When orthorhombic ZnGa₂Se₄ (Pmm2) is calculated with G₀W₀@r2SCAN (with r2SCAN's spin-orbit coupling added), the smallest direct bandgap in single-shot GW (G₀W₀) with spin–orbit effects is 1.67 eV and the computed Eg,dir − Eg (G0W0+SOC) is 0.02 eV. When orthorhombic LaSnI₅ (Cmcm) is calculated with G₀W₀@r2SCAN (with r2SCAN's spin-orbit coupling added), the smallest direct bandgap in single-shot GW (G₀W₀) with spin–orbit effects is 2.11 eV and the computed Eg,dir − Eg (G0W0+SOC) is 0.70 eV. We ran G₀W₀@r2SCAN (with r2SCAN's spin-orbit coupling added) on orthorhombic TlBiMo₂O₈ (Pccm) and found that its smallest direct bandgap in single-shot GW (G₀W₀) with spin–orbit effects is 3.72 eV and its computed Eg,dir − Eg (G0W0+SOC) is 0.00 eV. We ran G₀W₀@r2SCAN (with r2SCAN's spin-orbit coupling added) on hexagonal Na₆ZnO₄ (P6₃mc) and found that its smallest direct bandgap in single-shot GW (G₀W₀) with spin–orbit effects is 4.17 eV and its computed Eg,dir − Eg (G0W0+SOC) is 0.00 eV.